SrSnS₂ in R3̄m by AM05 => hole mass (harmonic mean over directions) 0.345 m_e, energy relative to the Amm2 structure 39.53 meV/atom
Al₂GeS in I4̄2d, 6 GPa by mBJ => hole mass (harmonic mean over directions) 0.610 m_e, median energy of the optical transitions 4.561 eV
C₅H₄N₂O₃S₂ in P1̄, ε_biax = -3.6% in the (001) plane, all other strains zero by rVV10 (remark: doubtful) => hole mass (harmonic mean over directions) 1.694 m_e
InSbSSe₂ in P3m1, uniaxial [112̄0] strain of +1%, laterally clamped by OFR2 => hole mass (harmonic mean over directions) 0.559 m_e, median energy of the optical transitions 3.119 eV
Ba4O2TeSe in Amm2 by SG4 (remark: doubtful) => hole mass (harmonic mean over directions) 0.523 m_e
SrAsH in R3m by r2SCAN+rVV10 => hole mass (harmonic mean over directions) 0.284 m_e, median energy of the optical transitions 4.525 eV
AlPb₂NbO₆ in Amm2 by GGA-PBEsol => hole mass (harmonic mean over directions) 0.457 m_e
Mg₅HgS₄Se₂ in P3m1 by r²SCAN => hole mass (harmonic mean over directions) 0.526 m_e
KYZnCl₆ in P312 by BEEF-vdW (remark: doubtful) => hole mass (harmonic mean over directions) 3.633 m_e
C₈H₂₀Cl₄Se₂Sn in P2₁/c, 2 GPa by r2SCAN+D3(BJ) => hole mass (harmonic mean over directions) 2.478 m_e
Ag₂CdZn₃Ga₂S₈ in P1, 8 GPa by r²SCAN => hole mass (harmonic mean over directions) 0.560 m_e
Nb₂Co₂GaBi in I4̄2d by LDA => hole mass (harmonic mean over directions) 0.635 m_e
ZnHgSSe in P3m1, (101̄0) biaxial strain, ε = -4.5% by GGA-PBEsol (remark: doubtful: the gap is so narrow that the bands may be inverted) => hole mass (harmonic mean over directions) 0.094 m_e
Cu2HfSSe2 in C2/m by r²SCAN => hole mass (harmonic mean over directions) 0.772 m_e
MgGa₂SiO₆ in R3 by HLE17 => hole mass (harmonic mean over directions) 2.204 m_e
Li2CaPbCl6 in R3 by r2SCAN+D3(BJ) (remark: doubtful) => hole mass (harmonic mean over directions) 2.791 m_e
Be2Zn3Se2Te3 in R3m by r²SCAN => hole mass (harmonic mean over directions) 0.314 m_e
ZrSnSi2O8 in I-4, +3% biaxial strain in the (001) plane by MS-B86bl (remark: doubtful) => hole mass (harmonic mean over directions) 3.434 m_e
GeSi₅ in P2/c, (001) biaxial strain, ε = +2% by r²SCAN => hole mass (harmonic mean over directions) 0.196 m_e, energy relative to the unstrained cell 8.757 meV/atom, mean in-plane stress, positive in tension 3.331 GPa
CH₇Ga₃O in P1̄ by r2SCAN+D3(BJ) (remark: doubtful) => hole mass (harmonic mean over directions) 1.020 m_e
CdGeTeO6 in P312 by TASK => hole mass (harmonic mean over directions) 1.212 m_e
CO2 in P42/mnm by r2SCAN+rVV10 (remark: doubtful) => hole mass (harmonic mean over directions) 2.675 m_e
As₂S₂Se in R3m, (0001) biaxial strain, ε = -0.5% by rev-vdW-DF2 => hole mass (harmonic mean over directions) 0.590 m_e, energy relative to the unstrained cell 0.467 meV/atom, mean in-plane stress, positive in tension -0.677 GPa
BeLi₂F₄ in I4̄2m by r²SCAN => hole mass (harmonic mean over directions) 2.039 m_e
Pb₃Ge₅Se₂Te₆ in Cm, under uniaxial strain of +0.5% in the [100] direction by GGA-PBEsol (remark: doubtful: the gap is so narrow that the bands may be inverted) => hole mass (harmonic mean over directions) 0.114 m_e
Li₂ThBi₂ in P3̄m1 by r²SCAN => hole mass (harmonic mean over directions) 0.292 m_e
C4H11NO2Se in Pmn21 by TASK => hole mass (harmonic mean over directions) 1.553 m_e
C₅H₁₀N₂O₅ in C2/c by vdW-DF2 (remark: doubtful) => hole mass (harmonic mean over directions) 8.518 m_e
Cd₃BeSe₄ in R3m by GGA-PBEsol => hole mass (harmonic mean over directions) 0.213 m_e, shear modulus (Hill average) 16.86 GPa, Young's modulus (Hill average) 45.88 GPa, elastic constant C11 73.64 GPa, elastic constant C12 41.01 GPa
Rb₂PbI₄ in C2/m by GGA-PBEsol => hole mass (harmonic mean over directions) 1.226 m_e
Na₂Mo₂O₇ in P1̄ by GGA-PBEsol (remark: doubtful) => hole mass (harmonic mean over directions) 4.281 m_e
GaAlAs₂ in Cm by LDA => hole mass (harmonic mean over directions) 0.163 m_e